First-principles data

| formula | symmetry | case | theory | remark | result |
|---|---|---|---|---|---|
| francium potassium silver antimonide (FrK₂Ag₃Sb₂) | R-3m, No. 166 | - | DFT-r2SCAN | - | V/N 33.4 Å^3/atom |
| sodium strontium iron nitride (NaSr₂Fe₂N₃) | C2/c, No. 15 | -3% strain applied along the [100] axis | DFT-PBEsol | - | V/N 15.4 Å^3/atom |
| InAl3P2As2 | Cmm2 | - | rSCAN | - | calculated Eg^dir 1.667 eV |
| CuBSSe | Cc | +1.6% biaxial strain in the (100) plane, other dimensions held | DFT-HSE06 | - | calculated energy gap 2.45 eV |
| manganese aluminum boride (MnAlB) | C2/m, No. 12 | - | DFT-HSE06 | - | calculated Eg^dir 1.315 eV; arithmetic mean of the Voigt and Reuss shear moduli 147.2 GPa; VRH-averaged elastic modulus E 356.3 GPa; Poisson's ratio (Hill) 0.210; aggregate compressional wave velocity VP 8.895 km s⁻¹; S-wave velocity of the polycrystalline material 5.386 km s⁻¹ |
| NbPdSi | Pnma | +2% biaxial strain in the (001) plane | DFT-r2SCAN | - | D(E) averaged from about 0.4 eV below to about 0.4 eV above EF 0.522 states/eV per atom; strain energy per atom 11.88 meV atom⁻¹; average in-plane stress (σxx + σyy)/2 (tensile > 0) 6.249 GPa |
| SnWS2Se2 | C2/m | - | DFT-HSE06 | doubtful: it includes the strain energy of another functional's geometry | enthalpy of formation -0.31 eV per atom |
| LaScOSe2 | P4/nmm | - | revPBE0 | - | strong optical absorption onset E_onset at 10 μm⁻¹ 3.474 eV; optical reflectivity at a wavelength of 589 nm 20.21 %; real part of the complex refractive index at 589 nm 2.633; optical constant k at λ = 589 nm 0.035; real part of the complex refractive index at 193 nm 2.234; optical constant k at λ = 193 nm 1.422 |